formula & system & theory & remark & result \\
\hline
OH-terminated amorphous SiO₂ (4.1 OH nm⁻²) & reaction O-[C5H13O2Si]* + MoO2Cl2 → O-MoOCl2(O[C5H13O2Si])* at a full inhibitor layer of trimethoxy(propyl)silane (bound by Si(nPr)(OMe)3 + H* → SiC5H13O2* + CH4O; 2.8 per nm²), 1.45 nm² cell, gas at 10 Pa & transition-state theory on HSE06-D3(BJ)//r²SCAN+rVV10 & not checked against measurements; one patch of a glass that a learned potential made; the slab has a lower form; with estimated vibrations & base-10 logarithm of the unimolecular rate constant from the adsorbed state in s⁻¹ at 400 °C 2.1 \\
gaseous SiH2(NHtBu) & name: (tert-butylamido)dihydridosilicon & ωB97M-V without VV10//ωB97X-D3(BJ) & - & electric dipole moment 1.81 D \\